DFT results

[r2SCAN + Boltzmann transport with a constant mean free path] PtCd [P4/mmm], r2SCAN structure (remark: not checked against measurements): orbital magnetoresistance with the field perpendicular to the current (three-axis average, field × mean free path = 100 T nm) = 0.46 %, orbital magnetoresistance with the field perpendicular to the current (three-axis average, field × mean free path = 1000 T nm) = 17 %, orbital Δρ/ρ (B ∥ I, three-axis average, Bℓ = 100 T nm) = 0.096 %, orbital Δρ/ρ (B ∥ I, three-axis average, Bℓ = 1000 T nm) = 2.0 %
[ωB97X-D3(BJ)] gas-phase reaction between MoOF4 and SiCl3 yielding MoOF3 and SiCl3F by abstraction: length of the first reactant's molybdenum–fluorine bond undergoing reaction = 1.84 angstrom, Mayer bond order (MBO) of the reactive Mo–F bond in the first reactant = 0.90, Hirshfeld charge q_Mo in reactant 1 = 1.13 e
[r2SCAN+rVV10//rev-vdW-DF2] elementary step CH2OH* + * → HCHO* + H* on Ru(0001) (remark: the same calculation in rev-vdW-DF2 missed its lab check): activation energy from the adsorbed reactant = 0.79 eV
[HSE06 (relaxed in HSE06)] oxygen vacancy in amorphous Ga–Zn–O (Ga:Zn = 5:1), sample-averaged, EF = CBM, ½O2 reference (remark: a learned potential made the glass; not checked against measurements): ΔEf(min) + ΔEm(long-range) for charge state +2 = 5.17 eV
[LAK on r2SCAN geometries] amorphous 1:3:2 indium-gallium-zinc oxide, H atom (neighbours Ga at 1.57 Å (which has 3 O), Zn at 1.82 Å (4 O); nearest O at 2.43 and 2.71 Å) at an O vacancy holding two H (charge +2; as one H on metal and a hydroxyl; the missing O was bonded to 2 Ga and 1 Zn; nearest metals Ga at 1.7 Å, Zn at 1.9 Å, Ga at 2.5 Å, Ga at 3.1 Å and In at 3.5 Å) (remark: such values missed their lab check, which had only other elements; a learned potential made the glass): ²H QCC (C_Q) = 0.108 MHz, asymmetry parameter of the nuclear quadrupole interaction = 0.04
[RPBE ΔSCF on r2SCAN+rVV10 geometries] TiSi2(001) (Strukturbericht C54, clean surface), surface Ti atom (bonded to H and 8 Si, and to Ge of the adsorbate; level with the adsorbate-free surface's top heavy atom) beside reacted GeH4 (split into GeH3 (on Si and Ti) and H (on Si and Ti)), coverage 0.64 × 10¹⁴ cm⁻² (remark: its lab check passed, but had no case like this; the thin slab distorts; the surface is metastable, as it has a lower form; other products may be lower): ΔEB(Ti 2p3/2) relative to the substrate line = 0.34 eV
[harmonic transition-state theory on r2SCAN+rVV10//rev-vdW-DF2] reaction Mo((CH3)3CN)2(N(CH3)2)2* + O* → Mo(CH3C(CH2)(CH3)N)((CH3)3CN)(N(CH3)2)2* + OH* on Mo(110) precovered with 4.6 O per nm², slab cell with a surface area of 1.75 nm² (remark: the same calculation in rev-vdW-DF2 missed its lab check on clean surfaces' barriers; may be too fast, as any rise to the separated fragments isn't counted): log10 k_fwd (s⁻¹ per site, unit coverages) at 200 °C = -7.1, log10 k_fwd (s⁻¹ per site, unit coverages) at 300 °C = -3.7, log10 k_fwd (s⁻¹ per site, unit coverages) at 400 °C = -1.3
[r²SCAN] amorphous Ga-Zn oxide (Ga:Zn = 1:1), O atom (bonded to 3 Ga at 1.84 to 1.96 Å), defect-free, quenched sample 2 (remark: such values missed their lab check; a learned potential made the glass): ¹⁷O NMR quadrupolar coupling parameter C_Q = 3.88 MHz, asymmetry parameter of the nuclear quadrupole interaction = 0.58